Calculated properties

compound	theory	result
Y–vacancy pair in polar HfO2 (four-coordinated vacancy site, Δμ(O) = −4.15 eV)	VASP (PBEsol, Makov-Payne)	energy depth of the first captured electron 1.68 eV; E_rel (first electron) 1.15 eV
three-coordinate oxygen vacancy neighboring tin and yttrium in ZrO2 at a relative chemical potential Δμ(O) of −3 eV	HSE06	energy depth of the first captured electron 1.69 eV; E_rel (first electron) 1.63 eV; E_opt of the first trapped electron 3.32 eV; binding energy E_bind 1.13 eV